Simulation summary

compound, case, theory, remark, reaction enthalpy at 298 K [kJ/mol]
gas-phase reaction Al(CH3CH(CH2)CH3)2Cl → Al(CH3CH(CH2)CH3)(CH3CHCH2)Cl + CH3, -, optB88-vdW//PBE0-D3(BJ), not checked against measurements, 300.9
gas-phase reaction CoI2 → Co + I2, -, rev-vdW-DF2//PBE0-D3(BJ), not checked against measurements; spin-orbit coupling is treated only roughly, 390.1
protonolysis reaction TaCl5(g) + H2O2(g) → Ta(OOH)Cl4(g) + HCl(g), -, PBE0-D3(BJ)//ωB97X-D3(BJ), the same calculation in ωB97M-V missed its lab check on transition metals' reaction enthalpies, -12.4
gas-phase ligand exchange Ni(CH2CHCH2)Cp + Al(CH3)2Cl → NiCpCl + Al(CH2CHCH2)(CH3)2, -, PW6B95-D3(BJ)//ωB97X-D3(BJ), not checked against measurements, 77.6
gas-phase reaction Al(CH3CH(CH2)CH3)2Br → AlH(CH3CH(CH2)CH3)Br + CH3C(CH2)CH3, -, ωB97M(2)//PBE0-D3(BJ), the same calculation in ωB97M-V missed its lab check, 111.1
the gas-phase abstraction HfF4 + SiH3 → HfF3 + SiH3F, -, PBE0-D3(BJ)//ωB97X-D3(BJ), the same calculation in ωB97M-V missed its lab check on transition metals' reaction enthalpies; strong spin-orbit coupling is left out, 39.2
gas-phase reaction CuI → Cu + I, -, rev-vdW-DF2//PBE0-D3(BJ), not checked against measurements, 265.8
the gas-phase reaction MoH2Cp2 + Si(OH)(NH2)3 → MoH(OSi(NH2)3)Cp2 + H2, second reactant: a molecular model of a silanol on nitride; surface modeled: silicon nitride, PW6B95-D3(BJ)//ωB97X-D3(BJ), not checked against measurements, 14.5